Calculated properties

At the r²SCAN level, an IrTi/HfO2 stack (remark: a learned potential made the glass) shows a work function of the parted electrode of 3.573 eV and a unrelaxed work of separation of 3.340 J/m².
According to r²SCAN, a NbW/Al2O3 stack (remark: a learned potential made the glass) has a work function of the parted electrode of 3.822 eV and a unrelaxed work of separation of 2.730 J/m².
According to r²SCAN, a crystalline Mo3AlC4/HfO2 stack, interfacial oxygen 4.5 nm⁻² (remark: a learned potential made the glass) has a work function of the parted electrode of 5.219 eV.
At the r²SCAN level, a crystalline Mo3Tc/ZrO2 stack, interfacial oxygen 7 nm⁻² (remark: a learned potential made the glass) shows a work function of the parted electrode of 5.500 eV and a unrelaxed work of separation of 2.510 J/m².